Calculated properties

- K₂PdZn₂Cl₈ (space group C2/m): HSE calculated minimum direct band gap 3.376 eV
- W2Ru5Ni (space group Amm2), +2% biaxial strain in the (001) plane, other dimensions held: r²SCAN (remark: doubtful) strain energy 24.76 meV/atom
- C₉H₄BrN₃S₂ (space group P2₁/c): PBEsol0 calculated electronic band gap 3.01 eV
- ScAuGa (space group P6̄m2): r²SCAN reflectance (589 nm) 49.88 %, index of refraction at 589 nm 2.993, extinction coefficient at 589 nm 2.818, extinction coefficient at 193 nm 2.126
- CH₄N₂Te (space group Pnma): OFR2 conduction-band effective mass 1.23 m_e
- Sc₅GaTe₄ (space group I4/m), P = 0.5 GPa: r²SCAN mean atomic volume 24.7 Å³ per atom
- CsCrTe₂ (space group R3m), P = 2 GPa: DFT-LDA mean atomic volume 28.4 Å³ per atom
- NiVO₄ (space group C2/m): MACE-MPA-0 (machine-learned potential) (remark: without LO-TO splitting) highest phonon wavenumber at q = 0 (without LO–TO splitting) 961 cm-1